Computed values

Calculations on tetragonal TiAuIn₂ (P4/mmm, #123) with MACE-MPA-0 (machine-learned potential) yield an E_f of -0.22 eV/atom. Calculations on BaTiNiAs2 (I-4m2) with PET-OMat-S (machine-learned potential) yield an E_f of -0.88 eV/atom. With PBEsol+D3(BJ), we obtain for trigonal SrSnSeO₆ (P312, #149) an E_f of -1.58 eV/atom. Calculations on orthorhombic MgCd₃STe₃ (Amm2, #38) with r2SCAN meta-GGA yield an E_f of -0.72 eV/atom. With DFT (PBEsol), we obtain for orthorhombic OsCu₅ (Cmmm, #65) an E_f of 0.28 eV/atom. Calculations on trigonal Pb₄Zn₂Se₅Te (P3̄m1, #164) with MACE-MPA-0 (machine-learned potential) yield an E_f of -0.46 eV/atom. With DFT (PBEsol), we obtain for monoclinic Mg₂LiTlSe₄ (Cm, #8) an E_f of -0.89 eV/atom. With r2SCAN meta-GGA, we obtain for tetragonal MnZn₃Te₄ (P4̄2m, #111) an E_f of -0.56 eV/atom. Calculations on orthorhombic ScTi₃N₄ (Cmmm, #65) with PET-OMat-S (machine-learned potential) yield an E_f of -1.83 eV/atom. With r2SCAN meta-GGA, we obtain for rhombohedral BaGa₂B₂O₇ (R32, #155) an E_f of -2.52 eV/atom. With MACE-MPA-0 (machine-learned potential), we obtain for orthorhombic HfSe₂ (Pca2₁, #29) an E_f of -1.12 eV/atom. Calculations on monoclinic Y₂Zr₂O₇ (C2/m, #12) with DFT (PBEsol) yield an E_f of -3.49 eV/atom. In the lab, Y2Zr2O7 (Fm-3m) shows a formation enthalpy of -985.18 kcal/mol, or -3.8838 eV/atom (298 K).